We ran rev-vdW-DF2 on the decomposition of HCOOH* to HCOO* + H* on the (110) surface of molybdenum precovered with ethylbenzene at 1.7 molecules per square nanometer (1.75 nm² cell, PhEt: ethylbenzene) (remark: this method missed its lab check on clean surfaces' barriers; the search may have missed a lower arrangement of the layer) and found that its activation barrier from the adsorbed reactant is 0.56 eV and its reverse activation barrier from the separately adsorbed products is 1.79 eV.
We ran rev-vdW-DF2 on scission of a ring bond in cyclo[C(CH3)(O)CHCHCHCH]*, yielding CH3C(O)CHCHCHCH*, on Ru(0001) (remark: this method missed its lab check) and found that its activation barrier from the adsorbed reactant is 0.62 eV.